According to r2SCAN+rVV10, a CoMn₃(110) slab (Fm3̄m, No. 225) (7.9 Å thick film) has a workfunction of 3.99 eV.
According to LDA, a Bi₂CaRh(101) slab (P4/nmm, No. 129) (8.2 Å thick film) has a workfunction of 4.24 eV.
According to HSE06, an Al₃AuRu₂(110) slab (P4/mmm, No. 123) (6.5 Å thick film) has a workfunction of 4.80 eV.
According to PBEsol, a neutral Cd vacancy (V_Cd) in a sheet of CdI₂ (periodic cell with 36 atoms) has a workfunction of 6.33 eV.
At the MS0 level, an AuHfZn₄(112̄0) slab (P6/mmm, No. 191) (8.6 Å thick film) shows a workfunction of 4.32 eV.
At the r2SCAN+rVV10 level, a 2D form of Co₂Se₃Ti (P2₁/m, No. 11) (2L) shows a workfunction of 5.07 eV.
At the r²SCAN level, a (001)-cut slab of CoTi₂ (≈10-Å-thick layer, film plane {100} in the underlying cubic frame, outermost Ti exchanged for V) shows a workfunction of 3.87 eV.
At the r2SCAN+SOC level, a C₄Nb₂Ti₃(001) slab (C2/m, No. 12) (13.1 Å thick film) shows a workfunction of 3.42 eV.
At the EV93 level, a CoHf₂Si₂(010) slab (C2/m, No. 12) (3.8 Å thick film) shows a workfunction of 3.99 eV.
At the PBEsol level, a Ba₃Ge₄(010) slab (Immm, No. 71) (10.0 Å thick film) shows a workfunction of 3.07 eV.
At the N12 level, a GaPdY₂(110) slab (P4/mmm, No. 123) (9.9 Å thick film) shows a workfunction of 3.12 eV.
According to HSE06, a Hf₂Si₂TaZr(110) slab (Fmm2, No. 42) (6.7 Å thick film) has a workfunction of 3.43 eV.
At the HSE06 level, a CoCu(101̄1) slab (R3̄m, No. 166) (6.4 Å thick film) shows a workfunction of 4.40 eV.
According to PBEsol, a (100)-cut slab of GeRh₂ (≈11 Å thick, Rh → Co substitution at the outermost Rh sites) has a workfunction of 4.48 eV.
According to PBEsol, a CaGaScZn(110) slab (F4̄3m, No. 216) (7.3 Å thick film) has a workfunction of 3.58 eV.
At the PBEsol level, the (100) surface of USi2 (I41/amd) (3.8 Å film) shows a workfunction of 3.58 eV. As measured, USi2 (phase not stated) has a work function of 3 eV (thermionic emission).